First-principles data

[DFT-PBEsol] Na2SiMoN4 (I-4): formation energy = -0.7 eV/atom
[DFT-r2SCAN] AlHf2Si2 (Immm): formation energy = -0.7 eV/atom
[DFT-r2SCAN] Al3S4 (C2/m): formation energy = -1.0 eV/atom
[rev-vdW-DF2] SnPb7Se4Te4 (Pm): formation energy = -0.5 eV/atom